First-principles data

A neutral vacant oxygen site (site 1 of 4) in MnVP₂O₈F₂ [P1̄] (28-atom cell, μ_i = μ_i(pure element)) was studied in DFT (r2SCAN), where its defect formation enthalpy ΔH_f equals 2.47 eV.